First-principles data

Ga2GeO5 (P-1) by r2SCAN+rVV10 → volume 10.4 Å³/atom
rhombohedral TaCaN$_2$ (R-3m) by r2SCAN → computed band gap 0.00 eV